## In2Al2NP3 in Amm2, -1.5% biaxial strain in the (001) plane
MACE-MPA-0+D3(BJ) (machine-learned potential) results
volume per atom: 19.4 Å³ per atom

## MgPt6Zn in Fm-3m
DFT-r2SCAN results
formation energy from the elements: -0.49 eV per atom

## InSc<sub>2</sub>N<sub>3</sub> in P-3m1, No. 164, at 2 GPa
DFT-PBEsol results
remark: without LO-TO splitting
highest optical phonon frequency at Γ: 624 cm⁻¹

## Zn<sub>2</sub>Au<sub>8</sub>ScHf in P-1, No. 2, at 4.5 GPa
HSE12s results
volume per atom: 17.0 Å³ per atom

## SnPb<sub>2</sub>GeAs<sub>4</sub> in I-4, No. 82
DFT-r2SCAN results
crystallographic density D<sub>x</sub>: 6.595 g/cm³
average nearest-neighbor distance ⟨d<sub>NN</sub>⟩: 2.597 Å
lattice parameter a: 7.061 Å
lattice constant c: 9.144 Å
average of the 4 shortest interatomic distances from the Pb site: 3.001 Å

## ScHf2N3 in Immm
BEEF-vdW results
remark: doubtful: it includes the strain energy of another functional's geometry
formation energy from the elements: -1.81 eV per atom

## Rh<sub>2</sub>LaSi<sub>2</sub>N in I4/mmm, No. 139, +4.5% biaxial strain in the (100) plane
DFT-HSE06 results
volume per atom: 16.3 Å³ per atom

## wurtzite AlN
DFT-r2SCAN results
remark: doubtful
basal-plane (⊥ c) lattice thermal conductivity at T = 300 K: 336.3 W/m·K
expt.: thermal conductivity = 285 W/(m K) (hexagonal)

## Ge4Sn in C2/m
DFT-r2SCAN results
formation energy from the elements: 0.03 eV per atom

## GaY<sub>3</sub>N in Pm-3m, No. 221
DFT-PBEsol results
bulk resistivity at room temperature: 25.1 μΩ cm

## Y2NbVO8 in I-4m2
DFT-PBEsol results
aggregate shear-wave velocity V<sub>S</sub>: 3.198 km/s
Θ<sub>D</sub> (elastic): 446.7 K

## VW<sub>3</sub>Si<sub>2</sub>C<sub>6</sub> in P3m1, No. 156, at 10 GPa
DFT-PBEsol results
remark: without LO-TO splitting
highest optical phonon frequency at Γ: 817 cm⁻¹

## ordered In<sub>0.25</sub>Al<sub>0.75</sub>As in Amm2, No. 38
DFT-PBEsol results
remark: doubtful
ε(0): 12.8

## AgPtCd<sub>2</sub> in P4/mmm, No. 123
DFT-PBEsol results
formation energy from the elements: -0.19 eV per atom

## AlCo<sub>3</sub>Ti<sub>2</sub> in Cmmm, No. 65
DFT-PBEsol results
lowest zone-center optical phonon frequency (negative if imaginary): 141.2 cm⁻¹

## Ag2PAsO6 in P-1
DFT-r2SCAN results
ε(0): 15.1

## LaFrO<sub>2</sub> in P6<sub>3</sub>/mmc, No. 194
r2SCAN+D3(BJ)-ATM results
volume per atom: 21.7 Å³ per atom

## Al<sub>2</sub>B<sub>2</sub>N<sub>2</sub>SbAs in Cm, No. 8
vdW-DF-cx results
volume per atom: 13.7 Å³ per atom

## Sc<sub>2</sub>S in P-3m1, No. 164, +3.6% uniaxial strain along [1-100], other dimensions held
DFT-HSE06 results
remark: without LO-TO splitting
highest optical phonon frequency at Γ: 328 cm⁻¹

## BSi2Sb in I-42d, on the lattice of BSi2As
DFT-PBEsol results
theoretical band gap: 0.00 eV

## HfMg<sub>2</sub>GeSe<sub>6</sub> in R3, No. 146
PET-OMAD-S (machine-learned potential) results
bulk elastic modulus: 61 GPa

## Sn<sub>3</sub>Zn in I4/mmm, No. 139
DFT-PBEsol results
volume per atom: 23.8 Å³ per atom

## Li<sub>3</sub>SbO<sub>4</sub> in P-43n, No. 218
WC results
remark: doubtful: it includes the strain energy of another functional's geometry
formation energy from the elements: -1.72 eV per atom

## MgLaScIn in F-43m
DFT-HSE06 results
formation energy from the elements: -0.37 eV per atom

## BSi2As in I-42d, -0.75% biaxial strain in the (001) plane
B3PW91 results
remark: doubtful
theoretical band gap: 1.08 eV

## In<sub>4</sub>CsI<sub>5</sub> in I4/m, No. 87
DFT-r2SCAN results
crystallographic density D<sub>x</sub>: 4.433 g/cm³
average nearest-neighbor distance ⟨d<sub>NN</sub>⟩: 3.401 Å
lattice parameter a: 11.30 Å
lattice constant c: 7.197 Å
average of the 6 shortest interatomic distances from the Cs site: 3.736 Å

## Ca<sub>2</sub>Si<sub>3</sub> in Immm, No. 71
DFT-PBEsol results
electronic DOS in a window of about ±0.2 eV centered on the Fermi energy: 0.469 states/eV per atom
isotropically averaged Drude plasma energy: 5.828 eV
directionally averaged resistivity–mean free path product: 11.27 10⁻¹⁶ Ω m²

## HgBa<sub>2</sub> in I4/mmm, No. 139
DFT-r2SCAN results
electronic DOS in a window of about ±0.2 eV centered on the Fermi energy: 0.954 states/eV per atom
average v<sub>F</sub>: 4.430 10⁵ m/s

## Cu<sub>2</sub>PtSc<sub>3</sub> in P2/m, No. 10
SevenNet-l3i5 (machine-learned potential) results
frequency of the highest optical mode at Γ in the computed cell: 214.8 cm⁻¹

## ZrGeO4 in Cmmm
DFT-r2SCAN results
conduction-band effective mass: 0.40 mₑ

## NbTiGe in I4/mmm, No. 139
PET-OMat-S (machine-learned potential) results
remark: without LO-TO splitting
highest optical phonon frequency at Γ: 301 cm⁻¹

## MnPtCaSi<sub>2</sub> in I-4m2, No. 119
DFT-PBEsol results
net spin moment: 0.28 μB/atom